| Crystal | Symmetry | System | Method | Remark | Result |
|---|---|---|---|---|---|
| wurtzite Ga0.75Sc0.25N with Al on 25% of the cation sites | - | stress-free, one quasi-random Ga24Sc12Al12N48 cell | PBEsol | not checked against measurements | thickness-mode electromechanical coupling coefficient kt² 9.7 % |
| amorphous SiO2 with 4.1 OH per nm² | - | tricarbonyl(2,3-dimethylbutadiene)ruthenium adsorbed on a full inhibitor layer of bis(dimethylamino)dimethylsilane (bound by SiMe2(NMe2)2 + H* → SiC4H12N* + C2H7N; 2.1 per nm²), less one molecule per cell,, 1.45 nm² cell, gas at 10 Pa | transition-state theory on ωB97M-V//r2SCAN+rVV10 | not checked against measurements; one patch of a glass that a learned potential made; the reference layer relaxed to a lower form; the slab has a lower form; with estimated vibrations | lg θeq for molecular adsorption at 250 °C, with no reactions considered -8.0 |
| isolated neutral Rb–Ba atom pair | - | lowest electronic state found, relative to the separate atoms | scalar-relativistic LDA | not checked against measurements | pair potential V(r) at r = 0.35 Å 8029.3 eV; pair potential V(r) at r = 0.4 Å 5492.3 eV; pair potential V(r) at r = 0.45 Å 3912.5 eV; pair potential V(r) at r = 0.5 Å 2894.4 eV; pair potential V(r) at r = 0.6 Å 1685.1 eV; pair potential V(r) at r = 0.7 Å 996.8 eV |
| cubic indium sesquioxide | - | oxygen divacancy (VO–VO), net spin 1 μB at charge +3 and 0 μB at charge +2, in a metastable form at charge +3 | HISS | one charge is never the lowest (negative U); the pair isn't bound at some charges; the host also self-traps holes; such barriers missed their lab check, and real ones can be far lower | height of the crossing point above the initial-state minimum in the configuration coordinate diagram, hole capture at q = +2 0.30 eV; non-radiative hole-capture barrier by Marcus theory, starting from charge state +2 0.37 eV |
| vacuum-separated ZrO2 (010) slab containing 6 cation planes and constructed from the non-centrosymmetric orthorhombic structure (space group Pca2_1) | - | polar axis c, with 2 HCl taken up on each face per 27 Å² cell | r2SCAN+rVV10 | not checked against measurements | average bond length d_avg in cation layer 1 from the surface (mean of both sides of the slab) 2.227 angstrom; average bond length d_avg in cation layer 2 from the surface (mean of both sides of the slab) 2.148 angstrom; average bond length d_avg in cation layer 3 from the surface (mean of both sides of the slab) 2.150 angstrom |
| clean Ru(0001) | - | reaction Hf(NMe2)4 → C8H23HfN4* + H* (by C-H scission; Hf(NMe2)4 = tetrakis(dimethylamido)hafnium) at a full inhibitor layer of N,N-dimethylaniline (bound by PhNMe2 → C8H10N* + ½ H2; 1.9 per nm²), 1.57 nm² cell, gas at 10 Pa | transition-state theory on rev-vdW-DF2//r2SCAN+rVV10 | not checked against measurements; the inhibitors move aside, over an unknown barrier; with estimated vibrations | Arrhenius Ea of the reaction from the adsorbed state at 250 °C 1.34 eV; log10 k_fwd (k_fwd in s⁻¹, adsorbed reactant) at 250 °C -4.3; log10 of the back-reaction rate constant in s⁻¹ at 250 °C 8.4; log10 of the reaction probability per surface collision at 250 °C -17.1 |
| Chevrel-phase YMo6S8 | R-3 | r2SCAN structure | LAK + Boltzmann transport with a constant mean free path | the same calculation in r2SCAN missed its lab check; so anisotropic that a polycrystal's value can lie far from the mean | 1/(e·abs(mean RH)) at 295 K 0.371 ×10²² cm⁻³; Hall-effect mobility at 295 K per nm of carrier mean free path 3.49 cm2/V·s |
| self-trapped holes (peroxide, charge state +2) in amorphous In-Ga-O (In:Ga = 1:1) | - | on atoms within a few Å of an O site at the top of the valence band, originally bonded to Ga at 1.82 Å, Ga at 1.88 Å, In at 2.26 Å | HSE06 | a learned potential made the glass; not checked against measurements, and a related check on crystals missed; a single hole may be bound too weakly; one site in one model | effective Hubbard correlation energy U of the defect -0.51 eV |
| H2O* + O* → 2 OH* on the Pt(111) surface | - | - | harmonic transition-state theory on RPBE//rev-vdW-DF2 | - | log10 of the forward reaction rate per site in s⁻¹ at unit coverages and 200 °C 4.1; log10 of the forward reaction rate per site in s⁻¹ at unit coverages and 300 °C 5.5; log10 of the forward reaction rate per site in s⁻¹ at unit coverages and 400 °C 6.4 |
| reaction TiI4* + SiH3* → TiI3* + SiH3I* on Si-terminated C49-TiSi2(021) (axes a < c < b) | - | - | RPBE//rev-vdW-DF2 | the surface itself rearranges; further bonds break past the saddle | transition-state energy relative to the separately adsorbed reactants 1.47 eV |
| rutile (001) TiO2/SnO2 SL | - | 3 and 1 cation planes in turn, stress-free, space group Imma, the ideal rutile cell's axes a ≤ b | LDA | the same calculation in r2SCAN+rVV10 missed its lab check; undoped rutile TiO2 comes out much too soft | ω_soft (E ∥ a) 76 cm-1; frequency of the soft mode polarized along b 76 cm-1; c-axis soft-mode frequency 85 cm-1; Δε_soft/ε_ion along a 0.66; relative weight of the soft mode in the phonon part of the permittivity (E ∥ b) 0.66; ratio of the soft-mode dielectric strength to the ionic permittivity along c 0.64 |
| amorphous In-Ga-Zn-O (In:Ga:Zn = 1:2:1) | - | Ga atom (neighbours O at 1.85, 1.86 and 1.92 Å; nearest metal Zn at 2.85 Å; 1.82 Å from the defect) with the most spin in its sphere at an O vacancy (charge +1; the missing O was bonded to 2 Ga and 1 Zn; nearest metals Zn at 1.8 Å, Ga at 1.8 Å, Ga at 2.9 Å, Ga at 3.2 Å and Ga at 3.2 Å) | LAK on r2SCAN geometries | a learned potential made the glass; this form is never the stable one in HSE06 | integrated s spin density within the atom's PAW sphere 0.116 electrons; p-orbital spin population in the atom's PAW sphere 0.118 electrons; d-orbital spin population in the atom's PAW sphere 0.004 electrons |
| Ge(100)-p(2×2) + 9.4 N/nm², adsorbed on the bare buckled-dimer surface | - | reaction NH3(g) → N(surface) + 3/2 H2(g), 1.28 nm² cell | rev-vdW-DF2//r2SCAN+rVV10 | r2SCAN+rVV10 missed its lab check on metals; a rebuilt layer, which a real surface needn't reach | mean reaction energy between zero coverage and this coverage 1.02 eV |
| hexagonal WNiP | P-62m | r2SCAN structure | PBEsol + Boltzmann transport with a constant mean free path | the same calculation in r2SCAN missed its lab check | low-field Hall coefficient R0 for H ∥ a at T = 295 K -4.56 ×10⁻¹⁰ m³/C; 295 K low-field ordinary Hall coefficient (B along c, electrons negative, holes positive) -5.18 ×10⁻¹⁰ m³/C; directional mean of the ordinary Hall coefficient for ωcτ ≪ 1 at 295 K (RH < 0 for electrons) -4.77 ×10⁻¹⁰ m³/C |
| thermal ALD of Mo3Si on Si-terminated Mo3Si(110) from Mo(N(CH3)2)4, then SiH3N(CH3)2 | - | doses: 10 Pa for 2 s then 100 Pa for 10 s, with 5 s purges | a mean-field microkinetic model on r2SCAN+rVV10//rev-vdW-DF2 (worse than guessing on published processes) | this model missed its lab check; growth from the precursor alone may be false; the model has no sink for the precursor's carbon, so any that stays limits growth; saturation is unsure, as dense layers rebuild the surface; self-limited growth, off the film's composition, with solid C favoured; the precursor alone deposits more if its residues can form a compound; growth that counts as self-limited may still rise with the dose | net Mo deposition per ALD cycle at 300 °C 1.3 atoms/nm²; net Si deposition per ALD cycle at 300 °C 2.5 atoms/nm²; net Mo deposition per ALD cycle at 400 °C 0.40 atoms/nm²; net Si deposition per ALD cycle at 400 °C 0.80 atoms/nm² |
| 2H-aluminium nitride | - | pair made of an Al vacancy defect and B on the Al site (VAl–BAl), charge -2, spin 1/2, about C1 symmetry, nucleus: Al with 4 N at 1.87 to 1.95 Å, 1.95 Å from the atom with the most spin | HSE06 | - | ²⁷Al quadrupolar coupling constant 6.12 MHz; asymmetry of the EFG tensor 0.89; spin-up minus spin-down electron count in the atom's Voronoi cell 0.002 electrons; PAW-sphere s spin population of the atom -0.003 electrons; p-orbital spin population in the atom's PAW sphere -0.005 electrons; d-orbital spin population in the atom's PAW sphere 0.004 electrons |